gaseous SiMe2Br2, name: dibromodimethylsilane; ωB97M-V without VV10//ωB97X-D3(BJ); dipole moment μ 2.36 D
gaseous Si(iBu)4; PBE0-D3(BJ); μ 0.00 D; highest occupied molecular orbital eigenvalue, ε_HOMO -7.61 eV; computed energy difference between the LUMO and the HOMO 7.36 eV; zero-point vibrational energy (ZPVE) 1285.9 kJ mol⁻¹; standard entropy S° at 298 K 653 J/(mol K); harmonic frequency of the mode with the highest IR intensity 3112 cm⁻¹
free pair of neutral molybdenum and lutetium atoms, sign convention: + for a positive Lu end, state: lowest found; scalar-relativistic r²SCAN; electric dipole moment at an internuclear distance of 0.8 Å -0.29 D; electric dipole moment at an internuclear distance of 0.9 Å -0.19 D; electric dipole moment at an internuclear distance of 1 Å -0.50 D; electric dipole moment at an internuclear distance of 1.1 Å -0.53 D; electric dipole moment at an internuclear distance of 1.2 Å -0.34 D; electric dipole moment at an internuclear distance of 1.3 Å -0.13 D
gaseous NClBr2, name: dibromochloroamine; ωB97M-V without VV10//ωB97X-D3(BJ); dipole moment μ 0.61 D; orientationally averaged static electronic polarizability 10.5 Å^3
free pair of neutral hydrogen and niobium atoms, sign convention: + for a positive Nb end, state: lowest found; scalar-relativistic r²SCAN; electric dipole moment at an internuclear distance of 0.25 Å 0.05 D; electric dipole moment at an internuclear distance of 0.3 Å 0.10 D; electric dipole moment at an internuclear distance of 0.35 Å 0.15 D; electric dipole moment at an internuclear distance of 0.4 Å 0.26 D; electric dipole moment at an internuclear distance of 0.45 Å 0.26 D; electric dipole moment at an internuclear distance of 0.5 Å 0.29 D
gaseous Nb(NtBu)H2, name: (tert-butylimido)dihydridoniobium; ωB97M-V without VV10//ωB97X-D3(BJ); dipole moment μ 2.29 D
gaseous ZrF(NH2), name: amidofluorozirconium; ωB97M-V without VV10//ωB97X-D3(BJ) (remark: a ground state's spin is unsure); dipole moment μ 2.25 D
free pair of neutral iron and copper atoms, sign convention: + for a positive Cu end, state: lowest found; scalar-relativistic r²SCAN; electric dipole moment at an internuclear distance of 1.2 Å -0.25 D; electric dipole moment at an internuclear distance of 1.3 Å 0.05 D; electric dipole moment at an internuclear distance of 1.4 Å -0.02 D; electric dipole moment at an internuclear distance of 1.5 Å -0.10 D; electric dipole moment at an internuclear distance of 1.6 Å -0.19 D; electric dipole moment at an internuclear distance of 1.8 Å -0.38 D
gaseous GeCl2(OtBu), name: (tert-butoxo)dichlorogermanium; ωB97M-V without VV10//ωB97X-D3(BJ); dipole moment μ 3.08 D
gaseous SnEt2Cl2, name: dichlorodiethyltin; ωB97M-V without VV10//ωB97X-D3(BJ); dipole moment μ 3.75 D
gaseous Cu(vtms), name: (vinyltrimethylsilane)copper; ωB97M-V without VV10//ωB97X-D3(BJ); dipole moment μ 3.18 D
gaseous GaH(NH2)2, name: diamidohydridogallium; ωB97M-V without VV10//ωB97X-D3(BJ); dipole moment μ 0.61 D
gaseous Li(allyl); PBE0-D3(BJ); μ 3.71 D; highest occupied molecular orbital eigenvalue, ε_HOMO -4.83 eV; computed energy difference between the LUMO and the HOMO 3.92 eV; zero-point vibrational energy (ZPVE) 181.0 kJ mol⁻¹; standard entropy S° at 298 K 276 J/(mol K); harmonic frequency of the mode with the highest IR intensity 1574 cm⁻¹
gaseous PH(iPr), name: hydrido(isopropyl)phosphorus; ωB97M-V without VV10//ωB97X-D3(BJ); dipole moment μ 1.40 D
free pair of neutral lithium and tellurium atoms, sign convention: + for a positive Te end, state: lowest found; scalar-relativistic r²SCAN; electric dipole moment at an internuclear distance of 0.8 Å 0.77 D; electric dipole moment at an internuclear distance of 0.9 Å 0.61 D; electric dipole moment at an internuclear distance of 1 Å 0.14 D; electric dipole moment at an internuclear distance of 1.1 Å -0.71 D; electric dipole moment at an internuclear distance of 1.2 Å -1.71 D; electric dipole moment at an internuclear distance of 1.3 Å -2.44 D
gaseous Hf(cyclo[NSiH2NHSiH2])(CH3O)2Cp; ωB97X-D3(BJ); μ 1.42 D
gaseous AlCl2(NC4H8), NC4H8: pyrrolidino; PBE0-D3(BJ); μ 2.56 D; highest occupied molecular orbital eigenvalue, ε_HOMO -6.85 eV; computed energy difference between the LUMO and the HOMO 6.00 eV; zero-point vibrational energy (ZPVE) 323.6 kJ mol⁻¹; standard entropy S° at 298 K 407 J/(mol K); harmonic frequency of the mode with the highest IR intensity 611 cm⁻¹
gaseous As2H4, name: diarsane; ωB97M-V without VV10//ωB97X-D3(BJ); dipole moment μ 0.00 D
gaseous MoCl5(NHMe2), name: pentachloro(dimethylamine)molybdenum; ωB97M-V without VV10//ωB97X-D3(BJ); dipole moment μ 3.79 D
gaseous SiH3(NEtMe); PBE0-D3(BJ); μ 1.12 D; highest occupied molecular orbital eigenvalue, ε_HOMO -6.36 eV; computed energy difference between the LUMO and the HOMO 6.15 eV; zero-point vibrational energy (ZPVE) 356.1 kJ mol⁻¹; standard entropy S° at 298 K 361 J/(mol K); harmonic frequency of the mode with the highest IR intensity 971 cm⁻¹
gaseous ClO2, name: chlorine dioxide; ωB97M-V without VV10//ωB97X-D3(BJ); dipole moment μ 1.93 D
gaseous SiF4(NH3); PBE0-D3(BJ); μ 6.04 D; highest occupied molecular orbital eigenvalue, ε_HOMO -10.35 eV; computed energy difference between the LUMO and the HOMO 9.42 eV; zero-point vibrational energy (ZPVE) 137.0 kJ mol⁻¹; standard entropy S° at 298 K 340 J/(mol K); harmonic frequency of the mode with the highest IR intensity 956 cm⁻¹
gaseous [InCl2(NEtMe)]2; PBE0-D3(BJ); μ 0.90 D; highest occupied molecular orbital eigenvalue, ε_HOMO -7.95 eV; computed energy difference between the LUMO and the HOMO 6.15 eV; zero-point vibrational energy (ZPVE) 598.2 kJ mol⁻¹; standard entropy S° at 298 K 652 J/(mol K); harmonic frequency of the mode with the highest IR intensity 375 cm⁻¹
gaseous AsOI2, name: diiodooxoarsenic; ωB97M-V without VV10//ωB97X-D3(BJ); dipole moment μ 2.47 D